Computed values

| compound | space group | case | experimental value | functional | result |
|---|---|---|---|---|---|
| Fe3Ni2 | Fmmm | (001) plane strained biaxially by +1%, remaining dimensions unchanged | unstrained Fe0.6Ni0.4 (alloy, Fm-3m): ordered moment = 2.44 μB (polycrystal, for Fe, 298 K, disordered, neutron scattering) | PBEsol | average DOS within approximately ±0.2 eV of the Fermi level 1.036 states/eV per atom; DOS spin polarization near E_F -21.85 %; largest on-site spin moment 2.460 Bohr magnetons; strain-induced change in total energy 2.639 meV per atom; average in-plane normal stress (+ tensile, − compressive) 4.196 GPa |
| Mn3O8Zn5 | Cm | - | - | PBE+U | largest on-site spin moment 4.560 Bohr magnetons |